B2 RuAl (Pm-3m), Sn on Al's site
functional: DFT (PBEsol)
remark: not checked against measurements
hydrostatic strain-induced shift in formation energy at ΔV/V = -1.5%: 134 meV
hydrostatic strain-induced shift in formation energy at ΔV/V = +1.5%: -128 meV
strain-induced change in formation energy, (001) biaxial strain of -2%: 205 meV
strain-induced change in formation energy, (001) biaxial strain of +2%: -161 meV
ΔE<sub>f</sub> at -1% strain under uniaxial stress along [100]: 33 meV
ΔE<sub>f</sub> at +1% strain under uniaxial stress along [100]: -29 meV

α-Al<sub>2</sub>O<sub>3</sub>, F on the O site next to F on the O site (FO–FO), in its lowest form at each charge
functional: hybrid DFT (HSE06)
remark: the pair may not be bound; not checked against measurements
change in charged-state formation energy at E<sub>F</sub> = VBM, q = +2, hydrostatic ΔV/V = -1.5%: 103 meV
change in charged-state formation energy at E<sub>F</sub> = VBM, q = +2, hydrostatic ΔV/V = +1.5%: -104 meV
formation energy at -2% (001) biaxial strain relative to the unstrained crystal, charge state +2, Fermi level at the valence band maximum: 295 meV
formation energy at +2% (001) biaxial strain relative to the unstrained crystal, charge state +2, Fermi level at the valence band maximum: 109 meV
ΔE<sub>form</sub> (-1% strain, uniaxial stress ∥ [100], q = +2, E<sub>F</sub> at VBM, most stable orientation): 31 meV
ΔE<sub>form</sub> (+1% strain, uniaxial stress ∥ [100], q = +2, E<sub>F</sub> at VBM, most stable orientation): 8 meV

CuAu-I ordered GaInAs<sub>2</sub> (P-4m2, No. 115), As antisite on the In site (AsIn), an ordered alloy, in its lowest form at each charge
functional: hybrid DFT (HSE06)
remark: not checked against measurements
change in charged-state formation energy at E<sub>F</sub> = VBM, q = +2, hydrostatic ΔV/V = -1.5%: -16 meV
change in charged-state formation energy at E<sub>F</sub> = VBM, q = +2, hydrostatic ΔV/V = +1.5%: 13 meV
formation energy at -2% (001) biaxial strain relative to the unstrained crystal, charge state +2, Fermi level at the valence band maximum: 160 meV
formation energy at +2% (001) biaxial strain relative to the unstrained crystal, charge state +2, Fermi level at the valence band maximum: -72 meV
formation energy at -1% strain under uniaxial stress along [100] (tetragonal axes) relative to the unstrained crystal, charge state +2, Fermi level at the valence band maximum: 115 meV
formation energy at +1% strain under uniaxial stress along [100] (tetragonal axes) relative to the unstrained crystal, charge state +2, Fermi level at the valence band maximum: 34 meV

W (Im-3m, No. 229), substitutional Zn atom (ZnW)
functional: DFT (PBEsol)
remark: this method missed its lab check
hydrostatic strain-induced shift in formation energy at ΔV/V = -1.5%: -57 meV
hydrostatic strain-induced shift in formation energy at ΔV/V = +1.5%: 48 meV
strain-induced change in formation energy, (110) biaxial strain of -2%: -118 meV
strain-induced change in formation energy, (110) biaxial strain of +2%: 45 meV
ΔE<sub>f</sub> at -1% strain under uniaxial stress along [100]: -24 meV
ΔE<sub>f</sub> at +1% strain under uniaxial stress along [100]: 8 meV